DFT results

the ilmenite phase of BaCeO<sub>3</sub> (fully optimized at 0 GPa) was studied in LDA (remark: not checked against measurements; the ilmenite-type cell's phonons weren't tested), where its total energy referenced to the perovskite polymorph equals 339.1 meV per formula unit.